Calculated properties

## CH2CCHC(CH2)O(ads) on NiAl(100) with Al termination
rev-vdW-DF2 results
net adsorbate charge (Bader partitioning of the electron density): -2.59 e
ΔΦ (after minus before adsorption) at one adsorbate per 1.0 nm²: -0.30 eV
highest harmonic vibrational frequency of the adsorbate: 3081 cm^-1

## bare Mo(110) surface, band of the Si-H stretch of SiH bonded to three Mo (one mode per cell) at the reacting site before the step Cl* + SiH3* → SiH3Cl (earlier: SiH3Cl dissociates at its bond to Cl), lateral cell size 1.1 nm²
rev-vdW-DF2 results
remark: not checked against measurements
IR band intensity per simulation cell (electric field along the surface normal): 32 km/mol

## C (Fd-3m), Be on C's site next to S on C's site, charge 0, atom: Be with 3 C at 1.61 Å and 1 S at 1.76 Å, part of the defect
r²SCAN ΔSCF results
remark: such values missed their lab check, which had only other elements; one k-point can split like atoms by about 0.3 eV
Be 1s BE shift referenced to the beryllium-on-carbon defect with charge -2: 3.19 eV

## low-cristobalite SiO2(101) (single-silanol coverage: 4.9 nm⁻²), band of the O-H stretch of OH bonded to Si (one mode per cell) at the reacting site after the step O-HfCl3* + iPrOH → O-HfCl2(OiPr)* + HCl (earlier: HfCl4 binds at O-H and loses Cl as HCl), lateral cell size 1.6 nm²
rev-vdW-DF2 results
remark: not checked against measurements; the product may have lower forms
IR band intensity per simulation cell (electric field along the surface normal): 2.1 km/mol